DFT results

At the DFT (r2SCAN) level, Au2ZnSiS3Se (Cm) shows an E_form of -0.38 eV atom⁻¹. According to hybrid DFT (HSE06), CoAu3In2 intermetallic (Cm) has a density of states within about 0.4 eV of the Fermi energy of 0.290 states/eV per atom, a spin polarization around the Fermi energy of -6.54 % and a largest single-site spin moment (m_max) of 1.911 μ_B. At the PBEsol+D3 level, magnesium bismuth oxide (MgBi2O6) (P-31m) shows an E_form of -1.29 eV atom⁻¹. According to PBEsol+DMFT, Mg3CrO6 (R3) (on the lattice of Mg3MoO6) has a highest long-lived on-site d-electron moment in the paramagnetic (PM) phase of 0.021 μ_B and a maximum short-time (τ = 0) d-shell moment of 1.715 μ_B. According to DFT (PBEsol), hafnium tantalum vanadium oxide (HfTaV2O8) (C2/m) has an E_form of -2.82 eV atom⁻¹. According to revTPSS, HfSiGe2O8 (C2/m) (remark: doubtful: it includes the strain energy of another functional's geometry) has an E_form of -2.33 eV atom⁻¹. According to DFT (r2SCAN), C2H6N4Se2 (P2_1/c) (+0.5% biaxial strain in the (001) plane) has an effective mass of electrons of 3.42 m₀. At the DFT (PBEsol) level, Na2CoF2Cl2 (C2/m) (spins up-up-down-down) shows a largest single-site spin moment (m_max) of 2.547 μ_B.